DFT results

With HSE06 hybrid DFT, we obtain for Cu4SnSiS6 (space group Cm) an energy of mixing from Cu2SiS3 and Cu2SnS3 in the Cmc21 structure of 4.964 meV/atom.